* CoFe (space group Amm2), -1% uniaxial strain along [001]: EAM (force field) energy relative to the unstrained cell 0.634 meV/atom, uniaxial stress, positive in tension -1.758 GPa
* NbZrTi2Si4 (space group Pmmm), +0.8% uniaxial strain along [001]: PET-OMAD-S (machine-learned potential) energy relative to the unstrained cell 0.490 meV/atom, uniaxial stress, positive in tension 1.275 GPa
* MoReSe4, nanosheet, +2.25% uniaxial strain along a shortest lattice vector, other dimensions held: PET-MAD-S 1.6 (machine-learned potential) energy relative to the unstrained cell 2.740 meV/atom, uniaxial stress, positive in tension 1.178 N/m
* ordered In0.5Al0.5BN2 (space group Pm), +2% biaxial strain in the (010) plane: PBE energy relative to the unstrained cell 9.864 meV/atom, mean in-plane stress, positive in tension 7.886 GPa
* AgAuCu2 (space group Pmm2), +0.5% biaxial strain in the (001) plane: EAM (force field) energy relative to the unstrained cell 0.364 meV/atom, mean in-plane stress, positive in tension 0.786 GPa
* CsO6Te2 (space group R-3m), +2% biaxial strain in the (11-20) plane, other dimensions held: PBEsol energy relative to the unstrained cell 9.954 meV/atom, mean in-plane stress, positive in tension 4.823 GPa
* InO4ScZn (space group R3m), +2% biaxial strain in the (0001) plane, other dimensions held: MACE-MPA-0+D3(BJ) (machine-learned potential) energy relative to the unstrained cell 11.03 meV/atom, mean in-plane stress, positive in tension 6.558 GPa
* AlInO3 (space group R3c), +2.25% biaxial strain in the (0001) plane: SevenNet-0 (machine-learned potential) energy relative to the unstrained cell 12.78 meV/atom, mean in-plane stress, positive in tension 8.410 GPa
* Hf2Ti7 (space group Amm2), +2% uniaxial strain along [100]: PET-OMat-S (machine-learned potential) energy relative to the unstrained cell 4.672 meV/atom, uniaxial stress, positive in tension 4.001 GPa
* ordered GaP0.5Sb0.25As0.25 (space group Cm), -2.4% biaxial strain in the (001) plane: PET-OMAD-S (machine-learned potential) energy relative to the unstrained cell 10.27 meV/atom, mean in-plane stress, positive in tension -3.058 GPa
* ZrTiS2Se2 (space group P3m1), -1% biaxial strain in the (0001) plane: optB88-vdW energy relative to the unstrained cell 1.869 meV/atom, mean in-plane stress, positive in tension -1.242 GPa
* ordered Zn0.5Cd0.5Bi2O6 (space group Pm), -1.6% biaxial strain in the (100) plane: PET-OMat-S+D3(BJ) (machine-learned potential) energy relative to the unstrained cell 3.849 meV/atom, mean in-plane stress, positive in tension -2.750 GPa